First-principles data

With hybrid DFT (HSE06), we obtain for Ni on the Mn site (4-fold site) in Y₃Mn₃S₈ (R3̄m, #166) (1 out of 6) (remark: not the ground state; doubtful) a net spin magnetic moment per cell of 21 μB and a largest atomic spin magnetic moment of 4.415 μB. With DFT (r2SCAN), we obtain for a neutral vacant Ir site in Sr₂CaIr (Pnma, #62) (32-atom host supercell) a N(E) within ~0.4 eV of EF of 0.605 states/eV per atom. With hybrid DFT (HSE06), we obtain for ordered K₀.₅Li₀.₅CuBr₂ (0 0 1) (I222, #23) (8.3 Å thick film) a γ_surf of 0.1 J/m2. With hybrid DFT (HSE06), we obtain for scheelite-type UGeO₄ a largest atomic spin magnetic moment of 1.692 μB. Calculations on L12 Fe₃Ni (1 1 1) (6.0 Å thick film) with DFT (PBEsol) yield a γ_surf of 2.6 J/m2. Calculations on UOSe (P4/nmm) with hybrid DFT (HSE06) yield a magnetic moment per atom of 0.7 μB/atom. Calculations on Li₃Tl₂Br₅ (C2/m, #12) with GAM yield an electron band mass of 0.66 m0. With HISS, we obtain for CaNiSi2 (P63/mmc) a calculated electronic band gap of 0.0 eV. Calculations on Cd on the Ga site in YPdGa₂ (Cmcm, #63) (1 out of 16) with DFT (r2SCAN) yield a N(E) within ~0.4 eV of EF of 0.417 states/eV per atom. Calculations on a neutral vacant O site in CaMn₇O₁₂ (Im3̄, #204) (40-atom cell, μi = μi(pure element)) with DFT (PBEsol) (remark: not the ground state) yield a formation energy of 4.0 eV. Calculations on a freestanding sheet of 2H-tungsten ditelluride (P6₃/mmc, #194) (4L) with PBE0@PBE yield an electron affinity of 3.2 eV. Calculations on AgCuSn (1 0 0) (I4/mmm, #139) (8.2 Å thick film) with hybrid DFT (HSE06) yield a work function φ of 4.3 eV. Calculations on Ru₅Pt₃ (C2/m, #12) with MACE-MPA-0 (machine-learned potential) yield a ΔHf of 0.1 eV atom⁻¹. Calculations on ordered Mg₀.₂₅Cd₀.₂₅Zn₀.₅Se (0 1 0) (Cm, #8) (8.2 Å thick film) with DFT (LDA) yield an electron affinity of 4.1 eV. With r2SCAN+SOC, we obtain for a neutral In vacancy (next to 2 As and 2 P) in In4NP2As (Pmm2) (32-atom cell) a N(E) within ~0.4 eV of EF of 0.247 states/eV per atom. With DFT (r2SCAN), we obtain for a neutral vacant Cl site (site 2 of 2) in Rb₄HCl₂Br (P2/m, #10) (32-atom host supercell) a net spin magnetic moment per cell of 1 μB and a largest atomic spin magnetic moment of 0.017 μB. Calculations on the (111) surface of Mg6In2N (Fm-3m) (15.3 Å film) with hybrid DFT (HSE06) yield a work function φ of 3.9 eV. With hybrid DFT (HSE06), we obtain for Sr₂ZnAl₃ (0 1 0) (Cm, #8) (11.7 Å thick film) a calculated electronic band gap of 0.0 eV. Calculations on a freestanding sheet of InSbS₃ (C2/m, #12) (2L) with rVV10 yield an energy of cleavage of 0.3 J/m2. With DFT (r2SCAN), we obtain for Al2PAs (R-3m) a lattice parameter a of 3.626 Å and a unit cell dimension c of 36.07 Å. With DFT (r2SCAN), we obtain for Au₃In₂Sb (C2/m, #12) a lattice parameter a of 7.475 Å, a unit-cell parameter b of 13.04 Å and a unit cell dimension c of 5.605 Å. Calculations on ordered Nb₃Te₀.₅S₀.₅ (Pm3̄, #200) with PET-OMAD-S (machine-learned potential) yield a ΔHf of -0.2 eV atom⁻¹. With DFT (r2SCAN), we obtain for substitutional Ga in hcp titanium (2.08% Ga-doped) a N(E) within ~0.4 eV of EF of 1.107 states/eV per atom. Calculations on Ba₂IrCu (R3m, #160) with optPBE-vdW yield a N(E) within ~0.4 eV of EF of 0.670 states/eV per atom.